At the GGA-PBEsol level, polar orthorhombic (Pca21) Hf0.5Zr0.5O2 with Al on 6.25% of the cation sites, Y on 6.25% of the cation sites and compensating vacancies on 3.12% of the O sites (stress-free, one quasi-random Hf14Zr14Al2Y2O62 cell, single domain, axis 1 the long one and 3 along the polarization as counted from fluorite) (remark: not checked against measurements) shows an elastic constant C44 of 57 GPa, an elastic constant C55 of 51 GPa and an elastic constant C66 of 94 GPa.
At the HSE06 on r2SCAN geometries level, an O atom (bonded to 2 In and 2 Ga at 1.94 to 2.31 Å) in InGaZnO4 (amorphous, quench rate = 3 K/ps) (pristine, quenched model 1) (remark: such values missed their lab check; a learned potential made the glass) shows a quadrupole coupling C_Q of ¹⁷O of 4.42 MHz.